Calculated properties

| compound | case | method | remark | result |
|---|---|---|---|---|
| LaRu2(110) [Fd-3m] with a RuAl(110) [Pm-3m] overlayer | - | r2SCAN+rVV10 | - | work of separation per unit area 4.10 J/m2; d_min (film–substrate) 2.39 angstrom; work function difference (film minus the substrate) 1.01 eV |
| F-43m BAs(110) on F-43m CdS(110) | - | r2SCAN+rVV10 with HSE06 band edges | - | valence band discontinuity ΔEv (positive if higher in the film) 1.74 eV; conduction band discontinuity ΔEc (positive if higher in the film) 1.38 eV |
| Cr(110) on top of β-silicon nitride-type Si3N4(10−10) | - | r2SCAN+rVV10 with HSE06 band edges | - | n-type Schottky barrier height 3.27 eV |
| BeTe(110) [F-43m] deposited on ZnSnAs2(110) [I-42d], lattice match 4 | - | r2SCAN+rVV10 with HSE06 band edges | this method missed its lab check | valence band discontinuity ΔEv (positive if higher in the film) -0.59 eV; conduction band discontinuity ΔEc (positive if higher in the film) 1.15 eV |
| Ta(100)/SnSe2 monolayer | - | r2SCAN+rVV10 | the sheet didn't stay whole | unrelaxed work of adhesion 7.041 J/m2; equilibrium interlayer distance deq 1.418 angstrom; contact work function 3.862 eV; ΔE_vac on adding the sheet 1.462 eV |
| interface between TaRu and ZnTe(110) | - | DFT (r2SCAN) | - | interfacial energy per unit area (γ_int) 0.75 J/m2 |
| interface between V3B2 and AlAs(001) | - | DFT (r2SCAN) | - | interfacial energy per unit area (γ_int) 1.28 J/m2 |
| Co_Ti at the C54-TiSi2(111)/Si(001) interface | 0.56 x 10^14 cm^-2 | DFT (r2SCAN) | an idealized interface; this method failed its lab check | energy change on moving the dopant from bulk C54-phase TiSi2 to the interface -1.51 eV; change in the conduction-band Schottky barrier with dopant segregation (doped − undoped) 0.07 eV |
| ZnSe/Cd0.125Mg0.875S on GaAs(001) | - | HSE06+SOC | - | conduction band discontinuity ΔEc (positive if higher in the second layer) 0.323 eV; valence band discontinuity ΔEv (positive if higher in the first layer) 1.409 eV; calculated energy gap of the first layer 2.318 eV; calculated energy gap of the second layer 4.050 eV |
| interface of In0.125Ga0.875As0.625P0.375 with Al0.5625Ga0.4375As, coherently strained to (110)-oriented GaAs | - | HSE06+SOC | - | conduction band discontinuity ΔEc (positive if higher in the second layer) 0.270 eV; valence band discontinuity ΔEv (positive if higher in the first layer) 0.193 eV; calculated energy gap of the first layer 1.481 eV; calculated energy gap of the second layer 1.943 eV |
| interface between Zr2Ni and β-Ga2O3(001) | - | r2SCAN with HSE06 band edges | this method failed its lab check | n-type Schottky barrier height -0.12 eV; p-type Schottky barrier height 4.30 eV |
| HfO2–Ba interface | - | DFT (r2SCAN) | a learned potential made the glass | electrode work function (WF) after interface cleavage 2.315 eV |
| Cu3TaTe4(110) [P-43m] with a CuAlSe2(101) [I-42d] overlayer | - | r2SCAN+rVV10 | - | work of separation per unit area 0.60 J/m2; d_min (film–substrate) 2.28 angstrom; dipole-induced potential shift at the interface 0.88 eV |
| Ru(0001) on top of YAlO3(100) | - | r2SCAN+rVV10 | - | interlayer distance at the interface 2.07 angstrom |
| interface between ZrNi2Si2 and Ge(111) | - | DFT (r2SCAN) | - | interfacial energy per unit area (γ_int) 1.01 J/m2 |
| OsSb2(101) [Pnnm] with a FeNi3(100) [Pm-3m] overlayer | - | r2SCAN+rVV10 | this method failed a lab check: work of separation | work of separation per unit area 3.39 J/m2 |
| P4/mbm Nb3B2(100) on R-3m LaCuO2(01-12) | - | r2SCAN+rVV10 | - | d_min (film–substrate) 2.14 angstrom; dipole-induced potential shift at the interface 1.49 eV |
| Ni3S2(10-11) [R32]/CaSe(100) [Fm-3m] | - | r2SCAN+rVV10 with HSE06 band edges | this method failed a lab check: a barrier's change between two metals on one substrate | n-type Schottky barrier height 1.29 eV; p-type Schottky barrier height 1.55 eV |
| interface of GaAs with In0.4375Al0.1875Ga0.375P, coherently strained to (001)-oriented GaAs | - | HSE06+SOC | - | conduction band discontinuity ΔEc (positive if higher in the second layer) 0.303 eV; valence band discontinuity ΔEv (positive if higher in the first layer) 0.570 eV; calculated energy gap of the first layer 1.304 eV; calculated energy gap of the second layer 2.177 eV |
| CdS(100) [F-43m] deposited on CdSe(100) [F-43m], lattice match 4 | - | r2SCAN+rVV10 with dielectric-dependent hybrid r2SCAN band edges | this method missed its lab check | conduction band discontinuity ΔEc (positive if higher in the film) 0.28 eV |
| Pa(101) [I4/mmm] with an AuSn4(001) [Ccce] overlayer | - | r2SCAN+rVV10 | - | work of separation per unit area 2.17 J/m2; d_min (film–substrate) 2.93 angstrom; work function difference (film minus the substrate) 0.71 eV |
| CaZrO3/Ge | - | dielectric-dependent PBE0 | a learned potential made the glass; this method failed its lab check | calculated Eg (insulator) 5.852 eV |
| Be on β-Ga2O3(010) | - | DFT (r2SCAN) | - | interfacial energy per unit area (γ_int) -1.92 J/m2 |
| P6/mmm SrPd5(0001) on P-3m1 SrZn2P2(0001) | - | r2SCAN+rVV10 with HSE06 band edges | this method failed a lab check: a barrier's change between two metals on one substrate | n-type Schottky barrier height 0.81 eV; p-type Schottky barrier height 0.64 eV |
| interface of β-Al1.5In0.25Ga0.25O3 with β-Al0.75Ga1.25O3, coherently strained to (010)-oriented β-Ga2O3 | - | a dielectric-dependent hybrid+SOC | - | conduction band discontinuity ΔEc (positive if higher in the second layer) -0.198 eV; calculated energy gap of the first layer 6.176 eV; calculated energy gap of the second layer 5.781 eV |
| Te(10-10) [P3_121] with a Nb3Si2(111) [P4/mbm] overlayer | - | r2SCAN+rVV10 | - | d_min (film–substrate) 2.57 angstrom; dipole-induced potential shift at the interface -0.47 eV |
| crystalline Zr3Hf on amorphous ZrO2 with 4.5 O/nm² between them | - | DFT (r2SCAN) | a learned potential made the glass | electrode work function (WF) after interface cleavage 3.742 eV; unrelaxed W_sep 4.045 J/m2 |
| Bi_Si at the C49-TiSi2(021)/Si(110) interface | 1.19 x 10^14 cm^-2 | hybrid DFT (HSE06) | the contact is strongly strained; the reference site may not be converged; an idealized interface; the same calculation in r2SCAN failed its lab check | dopant segregation energy (interface minus Si bulk) -1.69 eV; E_interface − E_bulk(C49-TiSi2) of the dopant -2.25 eV; energy change on moving the impurity from the interior of Si to the interior of C49-TiSi2 0.56 eV |
| ZrO2–crystalline Al3Ta interface, interfacial oxygen 7 nm⁻² | - | DFT (r2SCAN) | a learned potential made the glass; this method failed its lab check | effective work function (EWF) 3.565 eV |
| PdTe2(0001) [P-3m1]/TiP2S6(110) [Fdd2] | - | r2SCAN+rVV10 with HSE06 band edges | this method failed a lab check: a barrier's change between two metals on one substrate | n-type Schottky barrier height 0.60 eV; p-type Schottky barrier height 1.73 eV |
| Cu6Sn5(001) [C2/c]/HgCdTe2(100) [P-4m2] [zincblende (110)] | - | r2SCAN+rVV10 with HSE06 band edges | this method failed a lab check: a barrier's change between two metals on one substrate | n-type Schottky barrier height -0.12 eV; p-type Schottky barrier height 0.55 eV |
| YPtSb(110) [F-43m] with a Cd(0001) [P6_3/mmc] overlayer | - | r2SCAN+rVV10 | this method failed a lab check: work of separation | work of separation per unit area 1.24 J/m2 |